DFT results

## N3NaSi2 (No. 36), (110) surface, film 4.8 angstroms in thickness
DFT (PBE) results
VBM depth below vacuum: 4.19 eV

## SeTeW, substitutional P impurity at the Se site in a sheet, 1 in every 12 substituted
DFT (PBE) results
remark: doubtful
VBM depth below vacuum: 5.07 eV